{"compound": "monoclinic Ag₂CdSnSe₂Te₂", "space_group": "#5", "method": "mBJ", "conduction-band effective mass [mₑ]": 0.11}
{"compound": "monoclinic In₃Al₂PSb₄", "space_group": "#5", "method": "AM05", "conduction-band effective mass [mₑ]": 0.04}
{"compound": "ζ-niobium(V) oxide", "method": "WC", "conduction-band effective mass [mₑ]": 1.20, "measured": "Nb2O5 (α): electron mass = 4 m_e (oxygen-deficient, n-type, Seebeck effect)"}
{"compound": "orthorhombic BaPbHf₂O₆", "space_group": "#25", "method": "r2SCAN", "conduction-band effective mass [mₑ]": 0.93}
{"compound": "monoclinic SbAs₃Te₆", "space_group": "#11", "system": "+1.2% biaxial strain in the (001) plane", "method": "r2SCAN", "conduction-band effective mass [mₑ]": 0.21}
{"compound": "rhombohedral ordered AlAs₀.₅Sb₀.₅", "space_group": "#160", "method": "LAK", "remark": "doubtful", "conduction-band effective mass [mₑ]": 0.21}
{"compound": "orthorhombic Rb₂Cu₂STe", "space_group": "#38", "method": "HSE06", "conduction-band effective mass [mₑ]": 0.39}
{"compound": "trigonal LaScAg₂Cd₂As₄", "space_group": "#156", "system": "on the lattice of LaScAg2Cd2P4", "method": "r2SCAN", "conduction-band effective mass [mₑ]": 0.44}
{"compound": "triclinic C₁₈H₁₂As₄", "space_group": "#2", "method": "optB88-vdW", "remark": "doubtful: the cells may differ in a second way, such as a distortion that only some of them made, so their differences needn't come from the stated change", "conduction-band effective mass [mₑ]": 0.74}
{"compound": "HfSn3S7Se", "space_group": "R3m", "system": "-1.6% biaxial strain in the (0001) plane", "method": "r2SCAN", "conduction-band effective mass [mₑ]": 0.40}
{"compound": "rhombohedral Cd₃Zn₂Se₂Te₃", "space_group": "#160", "method": "r2SCAN", "conduction-band effective mass [mₑ]": 0.10}
{"compound": "monoclinic MgCs₂SiTeSe₃", "space_group": "#8", "method": "r2SCAN", "conduction-band effective mass [mₑ]": 0.68}
{"compound": "monoclinic RhTeCl", "space_group": "#12", "system": "+2.4% shear strain between [001] and [010]", "method": "HSE06+D3", "remark": "doubtful", "conduction-band effective mass [mₑ]": 0.46}
{"compound": "rhombohedral molybdenum disulphide", "method": "LDA", "conduction-band effective mass [mₑ]": 0.57, "measured": "MoS2 (P63/mmc): electron mass = 0.85 m_e (approximate, electron-doped surface layer, density of order 1e13 cm-2, ARPES)"}
{"compound": "trigonal Hg₂Zn₆S₇Se", "space_group": "#156", "method": "HSE06", "conduction-band effective mass [mₑ]": 0.17}
{"compound": "BaAl4O7", "space_group": "C2/c", "system": "+2.4% uniaxial strain along [001]", "method": "r2SCAN", "conduction-band effective mass [mₑ]": 0.43}
{"compound": "triclinic C₁₀H₁₄O₄Pt", "space_group": "#2", "system": "-2.4% biaxial strain in the (001) plane, other dimensions held", "method": "HSE06+D3", "conduction-band effective mass [mₑ]": 2.36}
{"compound": "tetragonal Sc₄In₃N₇", "space_group": "#139", "system": "at 3 GPa", "method": "LDA", "conduction-band effective mass [mₑ]": 0.28}
{"compound": "hexagonal CsLaS₂", "space_group": "#194", "method": "PBEsol+D3(BJ)+U", "conduction-band effective mass [mₑ]": 0.59}
{"compound": "HfSiC2", "space_group": "P63mc", "method": "PBEsol", "conduction-band effective mass [mₑ]": 0.31}
{"compound": "rhombohedral Ga₄AlBN₆", "space_group": "#146", "method": "HLE17", "conduction-band effective mass [mₑ]": 0.27}
{"compound": "Ba2PbTiO6", "space_group": "Fm-3m", "system": "+3% biaxial strain in the (001) plane", "method": "WC", "conduction-band effective mass [mₑ]": 0.36}
{"compound": "orthorhombic carbon monoxide", "space_group": "#62", "method": "rev-vdW-DF2", "conduction-band effective mass [mₑ]": 1.51}
{"compound": "K2I3BrF2", "space_group": "I4mm", "method": "r2SCAN", "conduction-band effective mass [mₑ]": 0.39}